DFT results

| Formula | Space group | System | Method | Result |
|---|---|---|---|---|
| AgO | P42/mmc, no. 131 | substitutional N impurity at the O site, 25% N-doped | r²SCAN | density of states within about 0.4 eV of the Fermi energy 0.402 states/eV per atom |
| TaBiN2S | P-6m2, no. 187 | neutral vacant N site (4-fold site), 30-atom host supercell | PBEsol | density of states within about 0.4 eV of the Fermi energy 0.241 states/eV per atom |
| ZnHf3N | Cmcm, no. 63 | substitutional C impurity at the N site, substituted fraction x = 1/6 | r²SCAN | density of states within about 0.4 eV of the Fermi energy 0.536 states/eV per atom |
| TaN | P-6m2 | under -2.4% of biaxial strain in the (0001) plane | PBE | density of states within about 0.4 eV of the Fermi energy 0.045 states/eV per atom |
| AuPt | R-3m, no. 166 | neutral interstitial N, 32-atom host supercell | PBE | density of states within about 0.4 eV of the Fermi energy 0.564 states/eV per atom |
| SnTiSSe3 | Pm, no. 6 | - | r2SCAN+D3(BJ) | density of states within about 0.4 eV of the Fermi energy 0.249 states/eV per atom |
| Ti2ZrHfGe2Si6 | C2, no. 5 | - | PBEsol | density of states within about 0.4 eV of the Fermi energy 0.342 states/eV per atom; mixing enthalpy with respect to C2 HfTiGeSi3 and C2 ZrTiGeSi3 0.003 meV atom⁻¹ |
| CSi3 | P-4m2, no. 115 | substitutional As impurity at the C site, 25% As-doped | GFN1-xTB (tight binding) | density of states within about 0.4 eV of the Fermi energy 0.170 states/eV per atom |
| HfTaS2Se2 | Pm | neutral S vacancy (next to 1 Hf and 2 Ta), 24-atom cell | PBE+D3(BJ) | density of states within about 0.4 eV of the Fermi energy 0.337 states/eV per atom |
| W2C | Pbcn, no. 60 | neutral interstitial O, 24-atom host supercell | PBEsol | density of states within about 0.4 eV of the Fermi energy 0.457 states/eV per atom |
| NbWS3Se | P3m1 | Br substituting for S (site 3 of 3), 8.33% Br | PBE+D3(BJ) | density of states within about 0.4 eV of the Fermi energy 0.314 states/eV per atom |
| Ti2CN | R-3m | - | rSCAN | density of states within about 0.4 eV of the Fermi energy 0.310 states/eV per atom |
| Ni2ThGe2 | I4/mmm, no. 139 | substitutional Pb impurity at the Ge site, ε_biaxial = +0.75%, strain plane (001) in the ordered-cell basis, doping level 1/10 | r²SCAN | density of states within about 0.4 eV of the Fermi energy 0.571 states/eV per atom |
| Al2NiRu | Fm-3m, no. 225 | neutral antisite Ru on the Ni sublattice, 32-atom host supercell | PBEsol | density of states within about 0.4 eV of the Fermi energy 0.274 states/eV per atom |
| TiScN2 | Pmmn, no. 59 | substitutional Zr impurity at the Ti site, substituted fraction x = 1/8 | TPSS | density of states within about 0.4 eV of the Fermi energy 0.289 states/eV per atom |
| Ti4CN3 | Pmmm, no. 47 | neutral vacant Ti site (site 1 of 3), 32-atom host supercell | PBE | density of states within about 0.4 eV of the Fermi energy 0.301 states/eV per atom |